Q: What does r²SCAN give for TiO2 [P3221] (+1.6% uniaxial strain along [1-100])?
A: The lattice constant a is 5.783 Å, the lattice constant c is 6.235 Å, the density is 2.226 g/cm³, the mean distance to the nearest neighbour is 1.812 Å, the shortest distance from Ti to its first shell of neighbours is 1.810 Å and the longest distance from Ti to its first shell of neighbours is 1.815 Å.
Measurements on unstrained TiO2 (rutile, P42/mnm) find a density of 4.2 g/cm³.